DD-PBE0 on HSE06 geometries predicts that a substitutional N impurity at the O site complexed with a substitutional N impurity at the O site in m-ZrO₂ (charge +1, spin 1/2, on the O site with 3 Zr at a mean 2.09 Å and the O site with 3 Zr at a mean 2.09 Å, about C1 symmetry, nucleus: N with 1 N at 1.35 Å and 3 Zr at 2.21 to 2.22 Å, part of the defect, 1.35 Å from the atom with the most spin) has an a_iso(¹⁴N) of 2.67 MHz, a ¹⁴N anisotropic hyperfine constant b (A∥ = a + 2b) of 13.1 MHz and a N↑ − N↓ in the atom's Voronoi cell of 0.252 electrons.
r²SCAN+rVV10 gives a short-circuited TaN(111)/Hf₀.₅Zr₀.₅O₂(001)/TaN(111) capacitor with a polar Pca2_1 film and Ta-terminated electrodes (8 cation planes thick, ordered alloy, rock-salt TaN strained to fit the film, abrupt single-domain model, polarization counted from cubic fluorite, polarized from bottom to top, with one O moved from the film's outermost layer into the electrode at the top interface, one per 79 Å², neutral cell, planes counted from the interface that the polarization points away from) (remark: not checked against measurements; an electrode reconstructed; the defect may be spread over several sites) a Fermi-level-referenced band shift from the defect at cation plane 2 of -0.06 eV, a Fermi-level-referenced band shift from the defect at cation plane 3 of -0.11 eV, a Fermi-level-referenced band shift from the defect at cation plane 4 of -0.16 eV, a Fermi-level-referenced band shift from the defect at cation plane 5 of -0.20 eV and a Fermi-level-referenced band shift from the defect at cation plane 6 of -0.25 eV.
DD-RSH-CAM predicts that a substitutional Sn impurity at the Cd site in zinc-blende CdTe (space group #216) has a zero-phonon energy for electron capture at a centre of charge +2 of 1.09 eV, an E_rel (e⁻ capture at q = +2) of 0.36 eV, a mean phonon energy of the q → q − 1 electron-capture transition with q = +2 of 17 meV, a lower limit of the Huang-Rhys parameter for electron capture at q = +2 of 21.7, a classical barrier for nonradiative electron capture in the +2 charge state of 0.37 eV and a peak emission energy E_em for electron capture at charge +2 (if radiative) of 0.73 eV.
HSE06 predicts that an In substitutional complexed with a N substitutional in diamond-cubic Ge (space group #227) (at the measured lattice, charge 0, C3v symmetry) has a mean N–Ge distance over 3 neighbors of the defect N atom in a 64-site cell with one k-point of 2.058 angstrom.